Simulation summary

Task: estimate the transition-state theory on ωB97M-V//r2SCAN+rVV10 result for the reaction O-H* + O-InMe2* → (O)2InMe* + CH4 (later ligand exchange; following O-H* + InMe3 → O-InMe2* + CH4; the grafted In is bonded to one O and one OH of the surface) on wurtzite-phase ZnO(0001) ALD starting surface with 5.6 bridging hydroxyls (OH) per nm² (slab model with a 1.08 nm² lateral cell) (remark: r2SCAN+rVV10 missed its lab check on barriers; may be largely strain; the polar slab has an unscreened field; this method's largest rise lies between other states).
Answer: log10 of the rate constant of crossing the barrier in s⁻¹ (from an intermediate, 100 °C) 0.5, log10 of the rate constant of crossing the barrier in s⁻¹ (from an intermediate, 200 °C) 3.1, log10 of the rate constant of crossing the barrier in s⁻¹ (from an intermediate, 300 °C) 4.8 and log10 of the rate constant of crossing the barrier in s⁻¹ (from an intermediate, 400 °C) 6.0

Task: estimate the transition-state theory on HSE06-D3(BJ)//r2SCAN+rVV10 result for the reaction In-O-H* + SiCl4 → In-O-SiCl3* + HCl (next cycle's ligand exchange; following O-H* + InMe3 → O-InMe2* + CH4 and then O-InMe2* + H2O → O-InMe(OH)* + CH4 and then O-InMe(OH)* + H2O → O-In(OH)2* + CH4; the grafted In is bonded to one O and one OH of the surface) on (101) face of α-cristobalite (SiO$_{2}$) bearing 4.9 single silanols (≡Si–OH) per square nanometre (simulation box cross-sectional area: 1.63 nm2) (remark: r2SCAN+rVV10 missed its lab check on barriers; a lower path may exist; other bonds change too; the starting surface has a lower form).
Answer: log10 of the rate constant of crossing the barrier in s⁻¹ (from an intermediate, 300 °C) 2.6 and log10 of the rate constant of crossing the barrier in s⁻¹ (from an intermediate, 400 °C) 4.0

Task: estimate the transition-state theory on HSE06-D3(BJ)//r2SCAN+rVV10 with a CCSD(T) cluster correction result for the reaction O-H* + O-SiH(NMe2)2* → (O)2SiH(NMe2)* + HNMe2 (later ligand exchange; following O-H* + SiH(NMe2)3 → O-SiH(NMe2)2* + HNMe2; the grafted Si is bonded to one O of the surface) on Si(100)-2×1 slab with one OH on every dimer atom on one side of the row and one H on every dimer atom on the other (simulation box cross-sectional area: 1.18 nm2) (remark: r2SCAN+rVV10 missed its lab check on barriers; may be largely strain).
Answer: log10 of the rate constant of crossing the barrier in s⁻¹ (100 °C) -0.7, log10 of the rate constant of crossing the barrier in s⁻¹ (200 °C) 2.2, log10 of the rate constant of crossing the barrier in s⁻¹ (300 °C) 4.1 and log10 of the rate constant of crossing the barrier in s⁻¹ (400 °C) 5.5

Q: What does transition-state theory on HSE06-D3(BJ)//r2SCAN+rVV10 give for the ligand transfer O* + POCl3 → O-POCl2* + Cl*, which hands Cl to a top In atom (originally bonded to 5 O) on (111)-oriented bixbyite In$_{2}$O$_{3}$ with a clean surface (periodic surface cell, 1.78 nm² in area) (remark: not checked against measurements; the ligand ends on another atom)?
A: The log10 of the rate constant of crossing the barrier in s⁻¹ (from the start of the path, 150 °C) is 8.6, the log10 of the rate constant of crossing the barrier in s⁻¹ (from the start of the path, 250 °C) is 9.3 and the log10 of the rate constant of crossing the barrier in s⁻¹ (from the start of the path, 350 °C) is 9.8.

Task: estimate the transition-state theory on ωB97M-V//r2SCAN+rVV10 result for the reaction Te (adatom) + As (top layer) → Te (top layer) + As (adatom) (an adatom's exchange into the top layer) on clean (110) surface of AlAs (slab model with a 1.36 nm² lateral cell) (remark: not checked against measurements).
Answer: log10 of the rate constant of crossing the barrier in s⁻¹ (400 °C) 7.4, log10 of the rate constant of crossing the barrier in s⁻¹ (550 °C) 8.3 and log10 of the rate constant of crossing the barrier in s⁻¹ (700 °C) 9.0

Q: What does transition-state theory on rev-vdW-DF2//r2SCAN+rVV10 give for the reaction O-H* + Ga(NMe2)3 → O-Ga(NMe2)2* + HNMe2 (first ligand exchange) on hydroxylated monoclinic HfO$_{2}$(-111) with 2.3 terminal and 2.3 bridging OH/nm² (slab model with a 1.31 nm² lateral cell) (remark: r2SCAN+rVV10 missed its lab check on barriers; the reference surface relaxed to a lower form; the surface rearranged as it relaxed)?
A: The log10 of the rate constant of crossing the barrier in s⁻¹ (from the adsorbed state, 100 °C) is 8.7, the log10 of the rate constant of crossing the barrier in s⁻¹ (from the adsorbed state, 200 °C) is 9.7, the log10 of the rate constant of crossing the barrier in s⁻¹ (from the adsorbed state, 300 °C) is 10.4 and the log10 of the rate constant of crossing the barrier in s⁻¹ (from the adsorbed state, 400 °C) is 10.9.

Task: estimate the transition-state theory on r2SCAN+rVV10 result for the reaction MeOH → OMe* + H* (dissociative adsorption) on W(110)-(2×1)-O surface (0.5 ML, threefold hollow sites) (slab model with a 1.13 nm² lateral cell) (remark: this method missed its lab check on barriers).
Answer: log10 of the rate constant of crossing the barrier in s⁻¹ (from the adsorbed state, 100 °C) 9.3, log10 of the rate constant of crossing the barrier in s⁻¹ (from the adsorbed state, 200 °C) 10.1, log10 of the rate constant of crossing the barrier in s⁻¹ (from the adsorbed state, 300 °C) 10.6 and log10 of the rate constant of crossing the barrier in s⁻¹ (from the adsorbed state, 400 °C) 11.0

Q: What does transition-state theory on HSE06-D3(BJ)//r2SCAN+rVV10 give for the reaction H* + H* → H2(g) (recombinative desorption) at an adatom and the nearest rest atom (Ge-H and Sn-H) on otherwise clean Ge(111)-2x2 adatom structure (slab model with a 1.66 nm² lateral cell) (remark: r2SCAN+rVV10 missed its lab check on barriers)?
A: The log10 of the rate constant of crossing the barrier in s⁻¹ (300 °C) is 2.3, the log10 of the rate constant of crossing the barrier in s⁻¹ (400 °C) is 3.9 and the log10 of the rate constant of crossing the barrier in s⁻¹ (500 °C) is 5.1.

Task: estimate the transition-state theory on RPBE//r2SCAN+rVV10 result for the etch step (*Ge)2(*GeH)Ge(OH) + HF(g) + H2O(g) → (*Ge)(*GeH)GeF(OH) + *GeH + H2O(g) (HF breaking the Ge-Ge back bond, with H2O as the proton's relay) on (100) face of germanium in the 2×1 reconstruction, with each dimer passivated by one OH and one H and OH confined to one side of the row (at the Ge whose 2.44 Å bond ruptures, initially bound to O at 1.80 Å and to Ge at 2.44, 2.45 and 2.52 Å, lateral cell area 1.28 nm²) (remark: r2SCAN+rVV10 missed its lab check on barriers; a higher saddle may lie on the way).
Answer: log10 of the rate constant of crossing the barrier in s⁻¹ (from the adsorbed state, 25 °C) -21.7, log10 of the rate constant of crossing the barrier in s⁻¹ (from the adsorbed state, 250 °C) -6.9 and log10 of the rate constant of crossing the barrier in s⁻¹ (from the adsorbed state, 600 °C) 1.0

Task: estimate the transition-state theory on r2SCAN+rVV10 result for the reaction C2H5* + H* → C2H6(g) (recombinative desorption) at two bonded surface atoms (In-C2H5 and P-H) on otherwise clean InP(111)A (2×2) (slab model with a 1.80 nm² lateral cell) (remark: this method missed its lab check on barriers; a higher saddle may lie on the way).
Answer: log10 of the rate constant of crossing the barrier in s⁻¹ (400 °C) 1.5, log10 of the rate constant of crossing the barrier in s⁻¹ (550 °C) 3.6 and log10 of the rate constant of crossing the barrier in s⁻¹ (700 °C) 5.1

Task: estimate the transition-state theory on rev-vdW-DF2//r2SCAN+rVV10 result for the reaction PH2C(CH3)3(g) → PHC(CH3)3* + H* (dissociative adsorption) at the two atoms of one dimer (bare As and bare As) on clean GaAs(001) with the β2(2×4) reconstruction (top-layer dimer, 2.55 nm² cell) (remark: r2SCAN+rVV10 missed its lab check on barriers; the adsorbed state is at another site).
Answer: log10 of the rate constant of crossing the barrier in s⁻¹ (from the adsorbed state, 400 °C) 1.0, log10 of the rate constant of crossing the barrier in s⁻¹ (from the adsorbed state, 550 °C) 3.2 and log10 of the rate constant of crossing the barrier in s⁻¹ (from the adsorbed state, 700 °C) 4.6

Q: What does transition-state theory on rev-vdW-DF2//r2SCAN+rVV10 give for the reaction N-H* + ZrCp(NMe2)3 → N-Zr(NMe2)3* + CpH (first ligand exchange) on β-Si$_{3}$N$_{4}$(0001) with NH$_{2}$ at 6.0 × 10¹⁴ cm⁻² and NH at 6.0 × 10¹⁴ cm⁻² (simulation box cross-sectional area: 1.50 nm2) (remark: r2SCAN+rVV10 missed its lab check on barriers; a higher saddle may lie on the way)?
A: The log10 of the rate constant of crossing the barrier in s⁻¹ (from the adsorbed state, 100 °C) is -11.8, the log10 of the rate constant of crossing the barrier in s⁻¹ (from the adsorbed state, 200 °C) is -6.6, the log10 of the rate constant of crossing the barrier in s⁻¹ (from the adsorbed state, 300 °C) is -3.2 and the log10 of the rate constant of crossing the barrier in s⁻¹ (from the adsorbed state, 400 °C) is -0.8.

Q: What does transition-state theory on ωB97M-V//r2SCAN+rVV10 give for the reaction H* + H* → H2(g) (recombinative desorption) at two top atoms that face each other across a trough (In-H and As-H) on otherwise adsorbate-free InAs(110) surface (slab model with a 1.57 nm² lateral cell) (remark: r2SCAN+rVV10 missed its lab check on barriers)?
A: The log10 of the rate constant of crossing the barrier in s⁻¹ (400 °C) is 5.9, the log10 of the rate constant of crossing the barrier in s⁻¹ (550 °C) is 7.2 and the log10 of the rate constant of crossing the barrier in s⁻¹ (700 °C) is 8.1.

Q: What does transition-state theory on r2SCAN+rVV10 give for the reaction AsH3(g) → AsH2* + H* (dissociative adsorption; AsH2 goes to the Ge atom and H to the P atom) at the two atoms of one dimer (bare Ge and bare P) on clean Ge(001)-2x1 (slab model with a 2.56 nm² lateral cell) (remark: this method missed its lab check on barriers; the adsorbed state is at another site)?
A: The log10 of the rate constant of crossing the barrier in s⁻¹ (from the adsorbed state, 300 °C) is 5.6, the log10 of the rate constant of crossing the barrier in s⁻¹ (from the adsorbed state, 400 °C) is 6.7 and the log10 of the rate constant of crossing the barrier in s⁻¹ (from the adsorbed state, 500 °C) is 7.5.

Task: estimate the transition-state theory on r2SCAN+rVV10 result for the reaction OH* + phenol → OPh* + H2O (surface group's replacement) on hydroxylated β-Ga$_{2}$O$_{3}$(010) surface (5.8 terminal OH nm⁻², 5.8 bridging OH nm⁻²) (slab model with a 1.37 nm² lateral cell) (remark: not checked against measurements; the barrier may be largely the molecule's release from another site; the products lie above the transition state).
Answer: log10 of the rate constant of crossing the barrier in s⁻¹ (from the adsorbed state, 100 °C) 6.1, log10 of the rate constant of crossing the barrier in s⁻¹ (from the adsorbed state, 200 °C) 7.5, log10 of the rate constant of crossing the barrier in s⁻¹ (from the adsorbed state, 300 °C) 8.5 and log10 of the rate constant of crossing the barrier in s⁻¹ (from the adsorbed state, 400 °C) 9.1

Task: estimate the transition-state theory on rev-vdW-DF2//r2SCAN+rVV10 result for the etch step *RuCl3 + *Cl → RuCl4(g) (the Ru is an adatom, and takes Cl from the terrace) on (10-10) surface of ruthenium carrying 6.5 Cl per nm² on the terrace (periodic surface cell, 0.92 nm² in area) (remark: not checked against measurements; its electronic state is in doubt; r2SCAN+rVV10's magnetism here may be an artefact; the products lie above the transition state).
Answer: log10 of the rate constant of crossing the barrier in s⁻¹ (25 °C) 4.1, log10 of the rate constant of crossing the barrier in s⁻¹ (250 °C) 7.6 and log10 of the rate constant of crossing the barrier in s⁻¹ (600 °C) 9.5

Task: estimate the transition-state theory on RPBE//r2SCAN+rVV10 result for the ligand transfer O* + COF2 → O-COF* + F*, which hands F to a top Al atom (originally bonded to 3 O) on pristine amorphous Al$_{2}$O$_{3}$ surface (periodic surface cell, 1.11 nm² in area) (remark: not checked against measurements; a higher saddle may lie on the way; one patch of a glass that a learned potential made; the saddle covers only a later part of the step).
Answer: log10 of the rate constant of crossing the barrier in s⁻¹ (from the adsorbed state, 150 °C) 9.7, log10 of the rate constant of crossing the barrier in s⁻¹ (from the adsorbed state, 250 °C) 10.2 and log10 of the rate constant of crossing the barrier in s⁻¹ (from the adsorbed state, 350 °C) 10.5

Q: What does transition-state theory on HSE06-D3(BJ)//r2SCAN+rVV10 give for the reaction O-H* + InCl3 → O-InCl2* + HCl (first ligand exchange) on amorphous InGaZnO$_{4}$ with a surface OH density of 6.9 nm⁻² (simulation box cross-sectional area: 1.16 nm2) (remark: r2SCAN+rVV10 missed its lab check on barriers; a lower path may exist; a more strongly bound state lies off this path; one patch of a glass that a learned potential made; the gas binds more strongly elsewhere, from where a barrier would be higher; the products lie above the transition state)?
A: The log10 of the rate constant of crossing the barrier in s⁻¹ (from the adsorbed state, 100 °C) is -3.7 and the log10 of the rate constant of crossing the barrier in s⁻¹ (from the adsorbed state, 200 °C) is 0.1.

Q: What does transition-state theory on r2SCAN+rVV10 give for the reaction O-Zr(NMe2)3* + H2O → O-Zr(NMe2)2(OH)* + HNMe2 (co-reactant's ligand exchange; following O-H* + Zr(NMe2)4 → O-Zr(NMe2)3* + HNMe2; the grafted Zr is bonded to two O and one OH of the surface) on amorphous Ta$_{2}$O$_{5}$ with 4.7 OH/nm² (slab model with a 1.27 nm² lateral cell) (remark: this method missed its lab check on barriers; a higher saddle may lie on the way; one patch of a glass that a learned potential made; the reference surface relaxed to a lower form; the starting fragment isn't quite the equation's)?
A: The log10 of the rate constant of crossing the barrier in s⁻¹ (from the adsorbed state, 300 °C) is 5.3 and the log10 of the rate constant of crossing the barrier in s⁻¹ (from the adsorbed state, 400 °C) is 6.3.

Task: estimate the transition-state theory on rev-vdW-DF2//r2SCAN+rVV10 result for the reaction S-H* + AlMe3 → S-AlMe2* + CH4 (first ligand exchange) on zinc-blende ZnS(110) with 1 ML H$_{2}$S relative to surface Zn, 1/3 ML of it dissociated into SH and H (slab model with a 1.22 nm² lateral cell) (remark: r2SCAN+rVV10 missed its lab check on barriers; the reference surface relaxed to a lower form).
Answer: log10 of the rate constant of crossing the barrier in s⁻¹ (from the adsorbed state, 100 °C) 9.4, log10 of the rate constant of crossing the barrier in s⁻¹ (from the adsorbed state, 200 °C) 10.0, log10 of the rate constant of crossing the barrier in s⁻¹ (from the adsorbed state, 300 °C) 10.4 and log10 of the rate constant of crossing the barrier in s⁻¹ (from the adsorbed state, 400 °C) 10.7

Task: estimate the transition-state theory on r2SCAN+rVV10 result for the reaction F* + SiMe3* → SiMe3F (ligand's removal by a reducing agent's fragment; following SiMe3F → SiMe3* + F*; the grafted Si is bonded to three Cu of the surface) on Cu(111) clean surface (slab model with a 0.88 nm² lateral cell) (remark: not checked against measurements).
Answer: log10 of the rate constant of crossing the barrier in s⁻¹ (100 °C) 2.8, log10 of the rate constant of crossing the barrier in s⁻¹ (200 °C) 5.0, log10 of the rate constant of crossing the barrier in s⁻¹ (300 °C) 6.4 and log10 of the rate constant of crossing the barrier in s⁻¹ (400 °C) 7.5

Q: What does transition-state theory on r2SCAN+rVV10 give for the etch step *SnF2 + *O + HF(g) + HF(g) → *SnF2-F + *O-H + HF(g) (HF splitting its H-F bond over SnF2 and O, with a second HF as the proton's relay) on fluorinated rutile SnO2(110), with 4.7 terminal F and 4.7 bridging F per nm² (at a site with one Sn that starts bonded to O at 2.02, O at 2.02, O at 2.03, O at 2.03, F at 2.08 and F at 2.08 Å, 1.29 nm² cell) (remark: not checked against measurements; sensitive to the slab's thickness; the products lie above the transition state)?
A: The log10 of the rate constant of crossing the barrier in s⁻¹ (from the adsorbed state, 25 °C) is -6.6, the log10 of the rate constant of crossing the barrier in s⁻¹ (from the adsorbed state, 250 °C) is 1.1 and the log10 of the rate constant of crossing the barrier in s⁻¹ (from the adsorbed state, 600 °C) is 5.1.

Task: estimate the transition-state theory on r2SCAN+rVV10 result for the reaction Bi (adatom) + Si (top layer) → Bi (top layer) + Si (adatom) (an adatom's exchange into the top layer) on clean Si(001)-(2×1) under −1.5% biaxial strain (slab model with a 2.29 nm² lateral cell) (remark: not checked against measurements; a structure isn't fully relaxed; its electronic state is in doubt; may be too high, as neighbouring dimers tilt alike at a saddle).
Answer: log10 of the rate constant of crossing the barrier in s⁻¹ (400 °C) 2.8, log10 of the rate constant of crossing the barrier in s⁻¹ (600 °C) 5.2, log10 of the rate constant of crossing the barrier in s⁻¹ (800 °C) 6.7 and log10 of the rate constant of crossing the barrier in s⁻¹ (1000 °C) 7.7

Q: What does transition-state theory on RPBE//r2SCAN+rVV10 give for the ligand transfer Cl* + Hdmae → dmae* + HCl (dmae = 2-dimethylaminoethoxide), which hands dmae to a top Mg atom (originally bonded to 5 Cl) on (10-14) surface of MgCl$_{2}$ (periodic surface cell, 1.56 nm² in area) (remark: r2SCAN+rVV10 missed its lab check on barriers; a lower path may exist)?
A: The log10 of the rate constant of crossing the barrier in s⁻¹ (from the adsorbed state, 150 °C) is 0.9, the log10 of the rate constant of crossing the barrier in s⁻¹ (from the adsorbed state, 250 °C) is 3.1 and the log10 of the rate constant of crossing the barrier in s⁻¹ (from the adsorbed state, 350 °C) is 4.7.